formula & symmetry & system & method & E(ε) − E(0) [meV per atom] & σ (uniaxial, tension positive) [GPa] \\
\hline
gamma-titanium aluminide & P4/mmm & -0.8% axial strain in the [110] direction & EAM (force field) & 0.399 & -0.953 \\
zinc blende boron phosphide & - & +1% axial strain in the [111] direction & DFT (LDA) & 1.445 & 4.145 \\